Calculated properties

At the r2SCAN+U level, CrO$_{6}$SiTa (No. 102) shows a shear modulus of 141 GPa and a Young's modulus E of 358 GPa.

At the DFT (PBE) level, LaN$_{3}$Re (No. 221) shows a ΔH$_{f}$ of -0.74 eV per atom.

According to HSEsol, Li$_{3}$Nb$_{3}$S$_{4}$Se$_{2}$ (No. 189) has a theoretical direct band gap of 1.76 eV, a crystal density of 4.92 g/cm3 and an energy relative to the most stable decomposition products of 91 meV atom⁻¹.

At the DFT (PBE) level, SnSrTe$_{2}$ (No. 19) shows a cell volume per atom of 36.5 Å³ per atom.

At the r2SCAN meta-GGA level, thallium tetrafluoroaluminate (No. 127) shows a crystal density of 6.19 g/cm3, an energy relative to the most stable decomposition products of -22 meV atom⁻¹ and a cohesive energy of 4.79 eV per atom. In experiments on TlAlF4 (phase not stated), the density is 6.1 g/cm³.

At the r2SCAN meta-GGA level, Ca$_{2}$In$_{3}$Mn$_{5}$ (No. 139) (remark: the magnetic order is undecided) shows a magnetic moment of 1.19 μB per atom.

At the r2SCAN+U level, NiMnSnO4 (Imma) shows a max. atomic moment of 4.22 μB, a saturation magnetization of 0.41 T and a FM stabilisation energy against the most favourable competing order of -50 meV per magnetic atom.

According to r2SCAN+rVV10, Mn$_{2}$NaSbTe (No. 129) has a degree of spin polarisation of a current flowing in the best direction of 0.0 %, a largest altermagnetic splitting between spin-up and spin-down bands of 0.00 eV, an average altermagnetic spin splitting of 0.000 eV and a stabilization energy of the best altermagnetic state over the best non-altermagnetic state of -0.5 meV per magnetic atom.